HSE06 run on Ru3Pt3GeSi2 (P-62m, No. 189) finished: N(E) within ~0.2 eV of E_F = 0.538 states/eV per atom
PBEsol run on Cu2MgB2 (I4/mmm, No. 139) finished: N(E) within ~0.2 eV of E_F = 0.359 states/eV per atom, shear modulus (VRH average) = 65.34 GPa, E_VRH = 171.9 GPa, second-order elastic constant C11 = 208.5 GPa, second-order elastic constant C12 = 120.2 GPa, second-order elastic constant C13 = 122.1 GPa
MVS run on PdTaGe (P63mc, No. 186) finished: N(E) within ~0.2 eV of E_F = 0.595 states/eV per atom
r2SCAN+rVV10 run on gallium bismuthide (Fm-3m, No. 225) finished: N(E) within ~0.2 eV of E_F = 0.546 states/eV per atom, mean magnitude of the group velocity on the Fermi surface = 12.63 10⁵ m/s
PBEsol run on PdYAs (P-6m2, No. 187) finished: N(E) within ~0.2 eV of E_F = 0.395 states/eV per atom, mean magnitude of the group velocity on the Fermi surface = 5.007 10⁵ m/s, shear modulus (VRH average) = 45.47 GPa, E_VRH = 120.2 GPa, second-order elastic constant C11 = 217.3 GPa, second-order elastic constant C12 = 136.3 GPa
PBEsol run on Ti2GeSi2 (Immm, No. 71), on the lattice of Ti2PtSi2 finished: N(E) within ~0.2 eV of E_F = 0.692 states/eV per atom, ħω_p (directional average) = 4.751 eV, ρ × λ (directional average) = 10.01 10⁻¹⁶ Ω m²
HSE06 run on Cd4SSe2Te (P4/mmm) finished: N(E) within ~0.2 eV of E_F = 0.061 states/eV per atom
SOGGA run on B2NP (R3m) finished: N(E) within ~0.2 eV of E_F = 0.036 states/eV per atom
HSE12s run on In2Rh3Sc2 (R-3m, No. 166) finished: N(E) within ~0.2 eV of E_F = 0.399 states/eV per atom
vdW-DF-cx run on Li2La2Mg2Si3Ge (C2, No. 5) finished: N(E) within ~0.2 eV of E_F = 0.498 states/eV per atom
r2SCAN+SOC run on Al5Cu (Pmmm, No. 47), on the lattice of AgAl5 finished: N(E) within ~0.2 eV of E_F = 0.337 states/eV per atom
r²SCAN run on GeZr3C3Sn (Amm2, No. 38) finished: N(E) within ~0.2 eV of E_F = 0.325 states/eV per atom
HISS run on Ag3Ni2 (R-3m, No. 166), on the lattice of Pt2Ag3 finished: N(E) within ~0.2 eV of E_F = 0.258 states/eV per atom, spin polarisation near the Fermi level = -13.27 %, maximum site-projected spin moment = 1.239 μB
LDA run on Sn2Si3C4Ge (I-4m2) finished: N(E) within ~0.2 eV of E_F = 0.132 states/eV per atom
BEEF-vdW run on ZrMoSi6 (P4/mmm) finished: N(E) within ~0.2 eV of E_F = 0.609 states/eV per atom, spin polarisation near the Fermi level = -6.13 %, maximum site-projected spin moment = 0.385 μB
SOGGA run on NiAg2W (P4/mmm, No. 123) finished: N(E) within ~0.2 eV of E_F = 1.302 states/eV per atom, mean magnitude of the group velocity on the Fermi surface = 2.647 10⁵ m/s
LDA (VWN) run on FeHf4 (I4/m, No. 87), at 6 GPa finished: N(E) within ~0.2 eV of E_F = 1.149 states/eV per atom, maximum site-projected spin moment = 0.000 μB
vdW-DF3-opt2 run on TiNbSb (I4/mmm) finished: N(E) within ~0.2 eV of E_F = 0.731 states/eV per atom
HSE06 run on Pt2Mo-type Ni2V, -2.4% biaxial strain in the (001) plane, other dimensions held finished: N(E) within ~0.2 eV of E_F = 0.540 states/eV per atom, mean magnitude of the group velocity on the Fermi surface = 5.419 10⁵ m/s, energy relative to the unstrained structure = 23.36 meV/atom, average in-plane stress (σ_xx + σ_yy)/2 (tensile > 0) = -15.17 GPa
HSE06 run on NiReB2 (Amm2, No. 38) finished: N(E) within ~0.2 eV of E_F = 0.207 states/eV per atom, mean magnitude of the group velocity on the Fermi surface = 5.381 10⁵ m/s, shear modulus (VRH average) = 142.9 GPa, E_VRH = 375.9 GPa, polycrystalline Poisson's ratio ν (Hill average) = 0.315, isotropic aggregate V_P = 6.550 km/s
vdW-DF3-opt2 run on NiRhCaSi2 (I-4m2, No. 119), +2.4% uniaxial strain along [110] finished: N(E) within ~0.2 eV of E_F = 0.590 states/eV per atom, energy relative to the unstrained structure = 3.415 meV/atom, uniaxial stress σ (positive in tension) = 2.570 GPa
rev-vdW-DF2 run on Mo3Nb2Zr (P4/mmm, No. 123) finished: N(E) within ~0.2 eV of E_F = 1.029 states/eV per atom
PBEsol run on Al3NiZnIrZr3 (P-6, No. 174) finished: N(E) within ~0.2 eV of E_F = 0.404 states/eV per atom, shear modulus (VRH average) = 63.68 GPa, E_VRH = 166.5 GPa, second-order elastic constant C11 = 222.2 GPa, second-order elastic constant C12 = 79.31 GPa, second-order elastic constant C13 = 129.1 GPa
optPBE-vdW run on PtNiGe2Si2 (R-3m) finished: N(E) within ~0.2 eV of E_F = 0.337 states/eV per atom
r2SCAN+SOC run on InZnPtBa (R3m, No. 160), +1.5% uniaxial strain along [0001] finished: N(E) within ~0.2 eV of E_F = 0.412 states/eV per atom, mean magnitude of the group velocity on the Fermi surface = 5.225 10⁵ m/s, energy relative to the unstrained structure = 1.003 meV/atom, uniaxial stress σ (positive in tension) = 0.863 GPa
r²SCAN run on ZnAg3V2 (P4/mmm, No. 123) (remark: not the ground state; doubtful) finished: N(E) within ~0.2 eV of E_F = 1.031 states/eV per atom, ħω_p (directional average) = 5.117 eV, intraband plasma energy for polarisation parallel to the basal plane = 5.830 eV, c-axis Drude plasma frequency = 3.250 eV, ρ × λ (directional average) = 8.115 10⁻¹⁶ Ω m², (ρλ)_ab = 6.340 10⁻¹⁶ Ω m²
PBEsol run on AuRhHf4 (P4/mmm, No. 123) finished: N(E) within ~0.2 eV of E_F = 0.539 states/eV per atom, shear modulus (VRH average) = 61.27 GPa, E_VRH = 162.1 GPa, second-order elastic constant C11 = 224.5 GPa, second-order elastic constant C12 = 116.2 GPa, second-order elastic constant C13 = 124.9 GPa
OFR2 run on CsCl-type cobalt monosilicide finished: N(E) within ~0.2 eV of E_F = 0.782 states/eV per atom, mean magnitude of the group velocity on the Fermi surface = 2.422 10⁵ m/s, spin polarisation near the Fermi level = -66.96 %, maximum site-projected spin moment = 0.705 μB
vdW-DF-C09 run on AlZn2AuY4 (R-3m, No. 166) finished: N(E) within ~0.2 eV of E_F = 0.750 states/eV per atom
r2SCAN+SOC run on Hf2TiN (Cmmm) finished: N(E) within ~0.2 eV of E_F = 0.583 states/eV per atom, mean magnitude of the group velocity on the Fermi surface = 3.139 10⁵ m/s
SCAN run on Pt2Cu (I4/mmm) finished: N(E) within ~0.2 eV of E_F = 1.130 states/eV per atom, mean magnitude of the group velocity on the Fermi surface = 3.773 10⁵ m/s
AM05 run on Zr5Ta3 (P4/mmm, No. 123), on the lattice of Ta3Nb5 finished: N(E) within ~0.2 eV of E_F = 1.510 states/eV per atom